{"formula": "ScFe4As2", "sg": "P4_2/mnm, no. 136", "case": "(100) face, 3.5 Å thick film", "xc": "LDA", "density of states within about 0.2 eV of the Fermi energy [states/eV per atom]": 0.782, "electron spin polarization in an energy window around EF [%]": 10.07, "maximum local spin moment [μB]": 2.751}
{"formula": "AgTlO2", "sg": "R-3m, no. 166", "case": "(11-20) face, 3.4 Å thick film", "xc": "PBEsol", "ionisation energy [eV]": 5.60}